Calculated properties

Mn3Sn [P6_3/mmc, #194] (no spin) was studied in GGA-PBEsol, where its volume per atom equals 13 Å³/atom.